Relaxed structures from a DFT study of an O dangling bond (backed by one Al) near the interface of amorphous Al2O3 on monolayer MoS2

They can include metastable forms and reference structures, such as a clean host or a free molecule. Learned potentials proposed many of the starting structures, and made any amorphous part.

A reaction's end (Al60H8Mo16O94S32), relaxed in r2SCAN+rVV10:
210
Lattice="12.6898 0 0 0 10.9897 0 0 0 19.6064" pbc="T T T"
S 1.589 10.277 0.832
S 3.506 1.818 1.4
S 6.631 1.806 1.443
S 9.764 1.828 1.433
S 8.205 4.559 1.446
S 11.378 4.563 1.425
S 0.305 7.275 1.361
S 9.778 7.302 1.419
S 8.188 10.05 1.446
S 11.284 10.079 1.377
S 0.192 1.893 1.47
S 1.865 4.548 1.455
S 5.057 4.55 1.451
S 3.51 7.266 1.465
S 6.627 7.297 1.481
S 5.061 10.017 1.478
H 2.684 9.399 1.692
Mo 0.265 9.168 2.811
Mo 1.848 0.903 2.852
Mo 11.396 6.404 2.949
Mo 5.045 0.877 2.991
Mo 8.209 0.891 3.004
Mo 11.352 0.897 2.976
Mo 3.461 3.625 2.992
Mo 6.632 3.63 3.013
Mo 0.268 3.672 3.019
Mo 9.8 3.656 2.998
Mo 5.056 6.349 3.04
Mo 1.888 6.388 2.976
Mo 8.223 6.382 3.008
Mo 6.649 9.132 3.039
Mo 9.793 9.138 2.979
Mo 3.557 9.047 3.072
S 1.842 10.049 4.358
S 0.3 1.782 4.508
S 3.41 1.762 4.492
S 11.383 4.609 4.544
S 9.833 7.311 4.537
S 0.291 7.379 4.46
S 11.434 10.032 4.479
S 6.62 1.797 4.564
S 9.802 1.818 4.55
S 5.04 4.506 4.582
S 1.874 4.564 4.557
S 8.222 4.551 4.57
S 3.453 7.231 4.614
S 6.65 7.287 4.592
S 5.082 10.075 4.614
S 8.249 10.054 4.575
H 1.969 10.582 6.557
H 8.377 6.942 6.766
H 9.124 1.976 7.079
H 3.251 2.295 7.294
O 11.444 3.478 7.317
O 2.281 2.596 7.355
O 2.327 10.85 7.419
O 11.697 6.552 7.689
O 8.557 6.854 7.713
O 10.592 9.115 7.655
O 12.402 0.604 7.831
O 4.756 1.994 7.79
O 9.516 1.625 7.885
O 0.797 8.861 7.868
O 6.678 4.516 8.017
O 3.888 4.74 8.131
Al 12.048 4.864 8.11
O 1.117 5.306 8.076
Al 1.399 1.261 8.218
Al 11.322 2.005 8.187
Al 10.273 7.519 8.184
Al 12.04 9.838 8.221
Al 0.821 7.109 8.307
O 2.772 7.533 8.324
Al 5.285 3.561 8.416
Al 2.229 4.005 8.493
Al 2.57 9.338 8.466
O 4.579 9.851 8.454
Al 7.161 6.034 8.61
O 5.652 7.093 8.602
Al 5.196 0.571 8.711
Al 3.993 6.369 8.782
O 6.869 1.036 9.143
O 0.548 2.719 9.214
Al 8.588 1.374 9.403
Al 5.563 8.686 9.39
O 2.406 1.049 9.67
O 11.618 4.803 9.853
O 10.149 7.186 9.893
O 10.944 1.895 9.955
O 0.287 7.278 10.015
O 12.062 9.868 10.012
O 9.411 0.017 10.178
O 5.299 3.348 10.214
O 2.666 3.706 10.182
O 2.213 9.602 10.245
O 7.645 6.149 10.315
O 6.931 9.313 10.25
O 4.903 0.498 10.53
O 3.734 6.123 10.544
Al 1.652 2.323 10.669
O 8.07 2.537 10.654
Al 11.827 3.261 10.691
Al 11.275 0.256 10.828
Al 11.576 6.375 10.756
Al 6.25 1.886 10.881
O 4.7 8.528 10.918
Al 0.624 8.818 10.915
Al 3.17 0.092 10.972
Al 4.033 4.411 11.127
Al 8.272 10.076 11.085
Al 8.976 7.107 11.308
O 0.225 0.855 11.427
Al 3.461 7.524 11.657
Al 6.884 5.574 11.793
O 9.205 8.8 11.829
Al 5.673 9.913 11.773
O 0.534 3.199 11.857
O 7.106 0.144 12.014
O 10.606 3.509 12.042
Al 8.892 3.088 12.082
O 10.284 6.203 12.108
O 2.656 1.621 12.171
O 1.8 7.905 12.162
O 5.364 4.933 12.304
O 12.614 5.672 12.27
O 12.089 8.389 12.329
O 3.946 10.301 12.458
O 10.692 10.803 12.522
O 5.925 2.251 12.649
O 7.762 4.286 12.698
O 2.915 4.35 12.664
O 7.787 6.768 12.741
Al 0.811 1.491 12.955
Al 10.572 9.077 12.997
Al 1.047 4.394 13.115
Al 10.998 4.914 13.107
O 8.884 1.773 13.23
Al 0.497 7.147 13.158
O 6.25 8.997 13.22
O 4.054 7.105 13.339
Al 7.139 1.222 13.642
Al 3.263 2.675 13.645
Al 10.384 1.021 13.74
Al 6.142 3.793 13.71
O 1.468 0.002 13.877
Al 3.204 10.791 13.919
Al 3.432 5.57 14.036
O 12.066 1.515 14.138
Al 8.169 5.711 14.112
O 1.533 2.82 14.17
O 1.597 5.851 14.17
Al 4.952 8.366 14.204
O 12.234 4.314 14.328
O 9.698 4.781 14.33
O 4.395 3.865 14.503
O 9.525 8.658 14.465
O 3.811 1.266 14.69
O 12.131 7.136 14.705
O 6.94 2.596 14.846
O 6.619 5.235 14.824
Al 7.541 9.118 14.779
O 7.013 10.884 14.829
O 3.688 9.457 14.987
O 11.797 9.728 14.998
Al 0.315 10.944 15.193
O 9.864 0.413 15.261
Al 12.653 2.809 15.433
O 6.081 8.224 15.531
Al 0.13 5.626 15.677
O 8.539 6.564 15.716
O 3.712 5.863 15.826
Al 10.22 7.086 15.768
Al 10.094 9.759 16.024
Al 9.982 4.32 16.056
Al 12.596 8.372 16.069
O 10.868 2.793 16.268
Al 4.499 4.329 16.268
O 0.545 1.271 16.367
Al 4.153 1.425 16.443
O 11.085 5.636 16.428
O 1.185 9.659 16.388
O 0.751 4.106 16.496
O 8.311 9.6 16.451
Al 7.092 2.737 16.614
Al 7.174 5.498 16.609
O 1.044 6.998 16.63
Al 2.943 9.52 16.589
Al 7.134 -0.001 16.674
Al 9.916 1.374 16.725
O 3.437 3.005 16.83
O 8.41 4.115 16.8
O 10.931 8.312 16.81
O 5.81 1.302 16.91
O 5.983 4.079 17.073
Al 2.717 6.612 17.134
O 8.23 1.42 17.183
Al 5.648 8.062 17.229
O 3.091 0.2 17.261
O 3.72 8.126 17.37
O 10.692 10.96 17.489
Al 2.055 3.813 17.624
O 6.414 6.636 17.702
O 6.024 9.773 17.728
Al 1.431 0.74 17.781
O 2.718 5.276 18.213
H 5.511 10.208 18.419
H 10.831 10.67 18.395
O 1.611 2.37 18.572
O 0.715 10.852 19.143
H 1.009 2.428 19.339

A reaction's end (Al60H8Mo16O94S32), relaxed in HSE06+D3(BJ):
210
Lattice="12.6898 0 0 0 10.9897 0 0 0 19.6064" pbc="T T T"
S 0.398 7.223 1.542
S 0.372 1.75 1.618
S 3.573 1.736 1.558
S 6.738 1.733 1.557
S 9.909 1.732 1.564
S 1.972 4.474 1.582
S 5.149 4.476 1.559
S 8.322 4.478 1.555
S 11.504 4.479 1.556
S 3.576 7.215 1.554
S 6.737 7.223 1.563
S 9.902 7.234 1.555
S 1.998 9.965 1.57
S 5.16 9.969 1.558
S 8.322 9.972 1.56
S 11.469 9.974 1.57
Mo 1.987 0.822 3.095
Mo 5.154 0.815 3.094
Mo 8.319 0.814 3.096
Mo 11.487 0.809 3.112
Mo 0.389 3.581 3.13
Mo 3.567 3.562 3.104
Mo 6.737 3.563 3.099
Mo 9.913 3.573 3.096
Mo 1.983 6.314 3.093
Mo 5.152 6.302 3.101
Mo 8.325 6.307 3.094
Mo 11.499 6.316 3.081
Mo 3.582 9.042 3.095
Mo 0.38 9.052 3.082
Mo 6.743 9.057 3.101
Mo 9.904 9.06 3.107
S 0.394 1.731 4.647
S 3.572 1.724 4.627
S 6.735 1.731 4.637
S 9.902 1.741 4.629
S 1.987 4.495 4.649
S 5.153 4.472 4.642
S 8.325 4.477 4.637
S 11.486 4.512 4.628
S 0.392 7.228 4.624
S 3.568 7.218 4.639
S 6.74 7.223 4.637
S 9.916 7.224 4.627
S 1.972 9.955 4.588
S 5.155 9.973 4.636
S 8.321 9.977 4.645
S 11.498 9.966 4.64
H 1.983 10.616 6.594
H 8.349 6.965 6.777
H 9.07 1.967 7.069
H 3.226 2.311 7.329
O 11.406 3.495 7.328
O 2.26 2.613 7.368
O 2.285 10.88 7.472
O 11.668 6.557 7.694
O 8.529 6.877 7.72
O 10.575 9.12 7.662
O 12.362 0.626 7.837
O 4.734 2.027 7.784
O 9.472 1.634 7.873
O 0.766 8.874 7.865
O 6.64 4.555 8.012
O 3.86 4.774 8.117
Al 12.025 4.87 8.122
O 1.089 5.325 8.065
Al 1.352 1.294 8.236
Al 11.27 2.018 8.175
Al 10.251 7.529 8.19
Al 12.015 9.855 8.225
Al 0.782 7.123 8.304
O 2.74 7.558 8.323
Al 5.257 3.594 8.41
O 4.564 9.884 8.432
Al 2.209 4.036 8.482
Al 2.523 9.356 8.479
Al 7.129 6.065 8.612
O 5.622 7.125 8.59
Al 5.171 0.601 8.699
Al 3.966 6.4 8.775
O 6.841 1.067 9.13
O 0.513 2.75 9.208
Al 8.56 1.391 9.4
Al 5.53 8.718 9.374
O 2.369 1.089 9.673
O 10.887 1.917 9.931
O 11.588 4.813 9.851
O 10.119 7.199 9.892
O 0.248 7.296 10.003
O 12.041 9.895 10.008
O 9.376 0.027 10.162
O 5.269 3.376 10.199
O 2.642 3.741 10.164
O 6.892 9.342 10.242
O 2.172 9.638 10.241
O 7.61 6.182 10.311
O 4.873 0.53 10.506
O 3.714 6.147 10.53
O 8.041 2.565 10.63
Al 1.626 2.368 10.656
Al 11.801 3.26 10.675
Al 11.543 6.386 10.745
Al 11.237 0.279 10.807
Al 6.226 1.913 10.855
O 4.657 8.558 10.892
Al 0.591 8.831 10.903
Al 3.141 0.128 10.95
Al 4.01 4.436 11.109
Al 8.243 10.09 11.079
Al 8.952 7.13 11.311
O 0.163 0.932 11.384
Al 3.432 7.545 11.635
Al 5.645 9.95 11.734
O 0.512 3.242 11.834
Al 6.855 5.601 11.782
O 9.181 8.822 11.829
O 7.076 0.172 11.983
O 10.576 3.523 12.018
O 2.624 1.657 12.146
Al 8.862 3.115 12.056
O 10.257 6.219 12.094
O 1.772 7.917 12.128
O 12.581 5.69 12.24
O 5.336 4.958 12.283
O 12.07 8.412 12.309
O 3.924 10.339 12.419
O 10.658 10.822 12.488
O 5.901 2.273 12.613
O 2.889 4.373 12.637
O 7.729 4.307 12.667
O 7.761 6.784 12.729
Al 0.767 1.54 12.91
Al 10.566 9.107 13.005
Al 1.018 4.427 13.089
Al 10.968 4.929 13.077
Al 0.472 7.157 13.117
O 8.848 1.795 13.188
O 6.227 9.022 13.168
O 4.023 7.129 13.313
Al 7.111 1.245 13.599
Al 3.215 2.705 13.612
Al 10.343 1.043 13.694
Al 6.107 3.806 13.673
O 1.426 0.033 13.783
Al 3.161 10.833 13.861
Al 3.402 5.589 14.001
O 12.018 1.547 14.075
O 1.489 2.854 14.129
Al 8.136 5.712 14.085
O 1.572 5.876 14.124
Al 4.926 8.406 14.143
O 12.2 4.343 14.295
O 9.662 4.786 14.29
O 9.487 8.648 14.444
O 4.359 3.875 14.467
O 12.105 7.146 14.648
O 3.754 1.296 14.65
Al 7.506 9.143 14.731
O 6.901 2.61 14.802
O 6.583 5.24 14.786
O 6.971 10.903 14.777
O 3.678 9.502 14.916
O 11.733 9.752 14.903
Al 0.278 10.948 15.094
O 9.798 0.427 15.196
Al 12.607 2.83 15.373
O 6.046 8.245 15.47
Al 0.075 5.641 15.645
O 8.499 6.557 15.688
Al 10.159 7.123 15.726
O 3.658 5.851 15.795
Al 9.934 4.344 16.013
Al 12.557 8.376 15.97
Al 10.054 9.792 15.996
O 0.523 1.294 16.247
O 10.821 2.814 16.213
Al 4.454 4.326 16.225
O 1.167 9.626 16.187
Al 4.107 1.435 16.396
O 11.032 5.667 16.378
O 8.267 9.621 16.397
O 0.698 4.114 16.46
Al 2.899 9.526 16.49
Al 7.094 0.019 16.613
Al 7.051 2.749 16.562
Al 7.125 5.503 16.564
O 0.986 7.001 16.591
Al 9.873 1.389 16.66
O 10.913 8.341 16.745
O 3.386 3.013 16.804
O 8.364 4.127 16.759
O 5.761 1.309 16.86
O 5.938 4.082 17.028
O 8.184 1.435 17.119
Al 2.656 6.612 17.085
O 3.03 0.199 17.189
Al 5.598 8.072 17.157
O 3.66 8.136 17.291
O 10.59 10.982 17.46
Al 1.997 3.825 17.592
O 6.351 6.646 17.638
Al 1.384 0.791 17.668
O 5.979 9.775 17.669
H 11.361 10.854 18.037
O 2.634 5.293 18.185
H 5.486 10.204 18.372
O 1.558 2.367 18.544
O 0.357 10.848 18.68
H 0.614 10.05 19.135
H 1.032 2.377 19.36

A reaction's end (Al60H8Mo16O94S32), relaxed in HSE06+D3(BJ):
210
Lattice="12.6898 0 0 0 10.9897 0 0 0 19.6064" pbc="T T T"
S 1.593 10.321 0.855
S 6.652 1.846 1.447
S 3.526 1.859 1.402
S 9.784 1.869 1.441
S 11.398 4.601 1.435
S 0.324 7.31 1.369
S 9.799 7.341 1.428
S 11.3 10.122 1.384
S 0.207 1.936 1.472
S 1.883 4.586 1.459
S 5.077 4.588 1.455
S 8.228 4.597 1.454
S 3.532 7.304 1.473
S 6.649 7.334 1.488
S 5.091 10.054 1.483
S 8.212 10.089 1.454
H 2.792 9.446 1.644
Mo 1.865 0.944 2.833
Mo 0.284 9.209 2.794
Mo 11.415 6.442 2.94
Mo 5.065 0.918 2.973
Mo 8.229 0.931 2.991
Mo 11.371 0.937 2.964
Mo 0.287 3.711 3.006
Mo 3.48 3.664 2.974
Mo 6.651 3.668 2.997
Mo 9.82 3.694 2.989
Mo 1.907 6.426 2.96
Mo 5.077 6.386 3.026
Mo 8.244 6.42 2.996
Mo 6.673 9.171 3.025
Mo 9.814 9.176 2.967
Mo 3.583 9.088 3.055
S 1.863 10.091 4.323
S 0.312 7.422 4.424
S 11.458 10.071 4.445
S 0.321 1.818 4.471
S 3.426 1.801 4.453
S 6.637 1.836 4.527
S 9.819 1.856 4.52
S 5.058 4.544 4.545
S 1.895 4.603 4.521
S 8.24 4.589 4.536
S 11.403 4.646 4.514
S 9.853 7.348 4.505
S 8.27 10.094 4.542
S 3.471 7.266 4.576
S 6.67 7.325 4.557
S 5.107 10.118 4.575
H 1.973 10.575 6.573
H 8.372 6.93 6.785
H 9.117 1.964 7.097
H 3.244 2.278 7.327
O 11.447 3.459 7.337
O 2.281 2.575 7.384
O 2.304 10.827 7.443
O 11.698 6.524 7.709
O 8.551 6.838 7.728
O 10.598 9.086 7.683
O 4.756 1.984 7.816
O 12.394 0.588 7.857
O 9.507 1.615 7.9
O 0.788 8.836 7.896
O 6.657 4.514 8.038
Al 12.052 4.837 8.133
O 1.116 5.285 8.103
Al 1.389 1.245 8.243
Al 11.313 1.989 8.2
O 3.876 4.727 8.159
Al 10.277 7.492 8.201
Al 12.038 9.819 8.246
Al 0.809 7.085 8.332
O 2.761 7.518 8.346
Al 5.276 3.551 8.439
Al 2.223 3.982 8.521
Al 2.546 9.319 8.488
O 4.57 9.848 8.465
Al 7.147 6.027 8.626
O 5.637 7.084 8.62
Al 5.189 0.562 8.734
Al 3.98 6.355 8.805
O 6.861 1.028 9.168
O 0.549 2.706 9.234
Al 8.583 1.361 9.42
Al 5.538 8.678 9.401
O 2.392 1.03 9.693
O 11.615 4.775 9.869
O 10.141 7.151 9.903
O 10.937 1.877 9.963
O 0.269 7.257 10.032
O 12.063 9.859 10.034
O 9.401 0.003 10.188
O 5.295 3.334 10.232
O 2.666 3.682 10.204
O 7.631 6.14 10.327
O 6.901 9.311 10.26
O 2.196 9.586 10.262
O 4.892 0.482 10.546
O 3.722 6.109 10.562
Al 1.645 2.305 10.69
O 8.072 2.528 10.66
Al 11.83 3.233 10.704
Al 11.272 0.246 10.838
Al 11.564 6.345 10.765
Al 6.253 1.874 10.888
O 4.675 8.521 10.924
Al 0.611 8.792 10.927
Al 3.16 0.071 10.981
Al 4.029 4.396 11.138
Al 8.254 10.062 11.084
Al 8.97 7.083 11.315
O 0.207 0.868 11.438
Al 3.442 7.514 11.663
Al 6.878 5.561 11.802
O 9.19 8.782 11.816
Al 5.661 9.914 11.764
O 0.534 3.192 11.87
O 7.1 0.137 12.011
O 10.603 3.488 12.046
Al 8.891 3.074 12.088
O 10.278 6.184 12.115
O 2.645 1.603 12.19
O 1.781 7.885 12.165
O 5.359 4.923 12.309
O 12.6 5.651 12.275
O 12.077 8.372 12.335
O 3.933 10.288 12.463
O 10.687 10.784 12.521
O 5.933 2.241 12.645
O 2.907 4.335 12.674
O 7.759 4.273 12.694
O 7.785 6.749 12.743
Al 0.802 1.486 12.967
Al 10.554 9.059 12.98
Al 1.038 4.381 13.125
Al 10.995 4.892 13.104
O 8.886 1.756 13.226
Al 0.479 7.125 13.154
O 6.24 8.995 13.205
O 4.038 7.102 13.34
Al 7.141 1.216 13.631
Al 10.383 1.002 13.735
Al 3.245 2.67 13.652
Al 6.138 3.777 13.703
Al 3.187 10.799 13.911
O 1.453 10.987 13.884
Al 3.423 5.56 14.025
O 12.057 1.502 14.143
Al 8.171 5.684 14.103
O 1.52 2.81 14.177
O 1.585 5.841 14.16
Al 4.934 8.379 14.182
O 12.226 4.299 14.328
O 9.695 4.752 14.32
O 9.514 8.654 14.447
O 4.392 3.849 14.493
O 3.796 1.263 14.687
O 12.112 7.119 14.698
O 6.938 2.583 14.833
O 6.62 5.215 14.812
Al 7.525 9.118 14.757
O 7.003 10.878 14.81
O 3.675 9.464 14.974
O 11.793 9.718 15.004
O 9.859 0.397 15.25
Al 0.306 10.933 15.2
Al 12.637 2.796 15.435
O 6.065 8.225 15.503
Al 0.116 5.612 15.669
O 8.547 6.537 15.696
Al 10.222 7.066 15.749
O 3.698 5.839 15.81
Al 9.971 4.306 16.044
Al 10.079 9.741 16.003
Al 12.582 8.361 16.058
Al 4.497 4.315 16.249
O 10.852 2.778 16.263
O 0.528 1.256 16.375
Al 4.143 1.417 16.435
O 11.076 5.618 16.419
O 1.174 9.644 16.388
O 8.295 9.591 16.424
O 0.738 4.093 16.488
Al 7.083 2.725 16.595
Al 7.169 5.48 16.588
O 1.03 6.986 16.61
Al 2.93 9.514 16.572
Al 7.122 10.98 16.648
Al 9.899 1.357 16.709
O 3.435 3 16.82
O 8.401 4.1 16.787
O 10.915 8.295 16.792
O 5.8 1.288 16.892
O 5.978 4.065 17.056
Al 2.703 6.6 17.107
O 3.077 0.193 17.247
O 8.215 1.406 17.163
Al 5.638 8.049 17.195
O 3.706 8.113 17.337
O 10.66 10.944 17.482
Al 2.05 3.809 17.603
O 6.404 6.626 17.661
O 6.016 9.753 17.705
Al 1.427 0.738 17.784
O 2.698 5.274 18.191
H 5.538 10.169 18.427
H 10.763 10.658 18.389
O 1.611 2.373 18.558
O 0.74 10.876 19.178
H 1.017 2.436 19.324
